VNb2 (#139), lattice parameters set to VMo2 values by HSE06 → lowest zone-center optical phonon frequency (negative if imaginary) 186.3 cm⁻¹
Y6O (#162) by LDA → near-Fermi-level density of states (DOS, window half-width ≈ 0.2 eV) 1.458 states/eV per atom
PtAg3 (#221) by WC → theoretical electronic band gap 0.00 eV
CsKAg2Te2 (#164) by r2SCAN → cell volume per atom 34.7 Å³/atom